Simulation summary

We ran r2SCAN on YMgAu in P6̄2m, #189 and found that its volume per atom is 23 Å³/atom. When Sc₇Hg₂Te₂ in Imm2, #44 is calculated with r2SCAN, the volume per atom is 24 Å³/atom. When the (0001) surface of Ti2AlN in P63/mmc (slab: large) is calculated with r2SCAN, the r²SCAN ΔE_ads(F) is -3.102 eV. We ran r2SCAN on ZrIrSi in Pnma, #62 and found that its charge-current spin polarization P_j (majority spin positive) is 0.00 %, its smallest principal plasma frequency is 2.38 eV, its maximum directional plasma frequency ω_p,max is 3.32 eV, its electron mean free path–resistivity product λρ_0 is 18.8 10⁻¹⁶ Ω m², its ρ × λ (best axis) is 15.3 10⁻¹⁶ Ω m² and its highest ρλ among the transport axes is 26.6 10⁻¹⁶ Ω m². We ran r2SCAN on UCoGe in Pnma, #62 and found that its volume per atom is 18 Å³/atom. We ran r2SCAN+rVV10 on the (120) surface of AgCd2AlS4 in Pmn21 and found that its surface energy σ is 0.5 J m-2. We ran r2SCAN+rVV10 on hcp Gd in P63/mmc and found that its enthalpy of formation is 0.0 eV/atom. We ran r2SCANh on willemite (Zn₂SiO₄) and found that its magnetic moment is 0.0 μB per atom. We ran r2SCAN on Cu₇Ge in P2₁/m, #11 and found that its average energy of a set of vacancies is 0.36 eV. When NiTi₂O₅ in Cmcm, #63 is calculated with a learned potential, on slabs that it relaxed and DFT didn't, the area-weighted surface energy of the Wulff shape (MLIP-relaxed slabs, no DFT relaxation) is 1.002 J m-2, the area fraction of the dominant facet family in the Wulff shape (MLIP-relaxed slabs, no DFT relaxation) is 43 %, the flatness of the equilibrium crystal shape from slabs relaxed with a machine-learning potential rather than DFT is 1.06, the elongation of the equilibrium crystal shape from slabs relaxed with a machine-learned potential rather than DFT is 1.03 and the Wulff particle sphericity Ψ (surface slabs relaxed by a machine-learning force field, not DFT) is 0.88. We ran PBEsol on a Ti₂N(021) slab in Cmcm, #63 and found that its surface energy σ is 2.3 J m-2. We ran r2SCAN on the (001) surface of Ca5Zn3 in I4/mcm (remark: on (001), next to Ca) and found that its r²SCAN barrier height E_b for dissociative chemisorption of gaseous CH₄ is 1.155 eV, its DFT-r2SCAN energy of side-by-side CH₄ dissociation products is -0.57 eV and its E_TS for CH₄ dissociation in r2SCAN is 1.16 eV. We ran HSE06 on La₃Si₂O in C2/c, #15 and found that its calculated band-gap energy is 0.0 eV. We ran r2SCAN on a TaPd₆Ag(112) slab in P4/mmm, #123 and found that its surface energy σ is 1.6 J m-2. When a Th₂Tl(112) slab in I4/mcm, #140 is calculated with PBEsol, the surface energy σ is 1.1 J m-2. When Ba2SrTeO6 in R-3 is calculated with an optimally tuned hybrid (PBE-based, with a spin-orbit correction), the calculated difference between the minimum direct gap and the fundamental gap with the optimally tuned hybrid functional is 0.15 eV. We ran r2SCAN on the (0001) surface of CeIr2B in P6222 and found that its surface energy σ is 1.6 J m-2. We ran r2SCAN on La₄Al₃O₁₀ in I4/mmm, #139 and found that its compression modulus is 195 GPa. We ran r2SCAN+D4 on a Zr₂AsTe₂(0001) slab in R3̄m, #166 and found that its work function φ is 5.0 eV. We ran r2SCAN on Cd₂ZnTe₂Se in Cmc2₁, #36 and found that its G is 17 GPa and its Young's modulus (Y) is 46 GPa. When BiZr₁₅O₃₂ in P1, #1 is calculated with PBE0, the volumetric mass density is 6.10 g/cm3. When ThOSe in P4/nmm, #129 is calculated with r2SCAN, the volumetric mass density is 9.42 g/cm3, the E_compound − E_competing phases is -98 meV atom⁻¹ and the cohesive energy E_c is 6.99 eV/atom. Measurements on ThOSe (P4/nmm) find a density of 9.49 g/cm³ (PbFCl type, X-ray density, X-ray diffraction). When Bi₃₁RhO₃₂Se₁₆ in P4mm, #99 is calculated with r2SCAN, the magnetic moment is 0.0 μB per atom. When MnCd₄In₈Sn₃As₁₆ in I4̄m2, #119 is calculated with r2SCAN+rVV10, the site magnetic moment (max.) is 3.70 μ_B, the J_s is 0.00 T, the absolute spin polarisation at the Fermi level is 0.00 % and the magnetic energy difference ΔE = E_other − E_FM (lowest-energy other order) is -7 meV per magnetic atom. When Ba₂Lu₂O₅ in Ima2, #46 is calculated with r2SCAN+rVV10, the volume per atom is 18 Å³/atom. We ran r2SCAN on Ba₆SnNb₄O₁₈ in R3̄m, #166 and found that its enthalpy of formation is -3.1 eV/atom. We ran r2SCAN on Fᵢ in gadolinium gallium garnet (Gd₃Ga₅O₁₂) (remark: with the framework broken) and found that its binding energy (BE) of one additional F atom is -0.19 eV. When CaZn₂Sb₂ in P3̄m1, #164 is calculated with r2SCAN, the enthalpy of formation is -0.6 eV/atom. We ran r2SCAN on a MgZrO₃(112̄0) slab in R3c, #161 (another termination) and found that its surface energy σ is 1.7 J m-2. When LaB3O6 in C2/c is calculated with r2SCAN+rVV10, the magnetic moment is 0.0 μB per atom. When a MgTi₃Ni₄(0001) slab in R3̄m, #166 is calculated with PET-MAD, the machine learning force field (MLFF) energy of nondissociative N₂ adsorption at MLFF-relaxed geometries is -1.71 eV. When příbramite (CuSbSe2) in Pnma is calculated with r2SCAN+rVV10, the volume per atom is 23 Å³/atom.